First-principles data

compound  symmetry  method  result
titanium tritelluride  P4/mmm, #123  PBEsol+DMFT  calculated band gap 0.0 eV
Ge₅Si₈C  R3m, #160  GFN1-xTB (tight binding)  volume 21 Å³ per atom